Computed values

[DD-PBE0 on HSE06 geometries] wurtzite GaN, Li_{Ga}-Li_{i} complex, charge +1, spin 1, about Cs symmetry, nucleus: Ga with 4 N at 1.91 to 2.00 Å and 1 Li at 2.48 Å, 2.0 Å from the atom with the most spin (remark: the isotropic part lacks core polarization): isotropic ⁶⁹Ga hyperfine coupling a = -45.1 MHz, axial ⁶⁹Ga hyperfine coupling b (A∥ = a + 2b) = 1.45 MHz